First-principles data

At the HSE06 ΔSCF on r2SCAN+rVV10 geometries level, a surface Ge atom (bonded to Si and 2 Ge, and to Mo of the adsorbate; 0.5 Å below the adsorbate-free surface's top heavy atom) beside intact adsorbed MoO2Cl2 on clean p(2×2)-reconstructed Si₀.₅Ge₀.₅(100) surface with asymmetric dimers (surface coverage 0.82 nm⁻²) (remark: its lab check passed, but had no case like this; one random arrangement of the alloy; a 3p hole stands in for the 3d one; at best metastable, as a reacted form is lower) shows an E_B(Ge 3d5/2) (adsorbate-free surface E_vac = 0, calibrated to one experimental line) of 34.01 eV and a Ge 3d5/2 CLS relative to the substrate component of 0.07 eV.
At the r2SCAN ΔSCF on r2SCAN+rVV10 geometries level, a surface Ge atom (bonded to 3 Ge, and to O of the adsorbate; 0.7 Å below the adsorbate-free surface's top heavy atom) beside intact adsorbed H2O on bare Ge(100), with buckled dimers (p(2×2)) (coverage 0.78 per nm²) (remark: a 3p hole stands in for the 3d one) shows an E_B(Ge 3d5/2) (adsorbate-free surface E_vac = 0, calibrated to one experimental line) of 34.29 eV, a Ge 3d5/2 CLS relative to the substrate component of 0.49 eV, an initial-state contribution to the substrate-referenced germanium 3d5/2 binding-energy shift of 0.41 eV and a final-state component of the Ge 3d5/2 CLS (referenced to the substrate line) of 0.08 eV.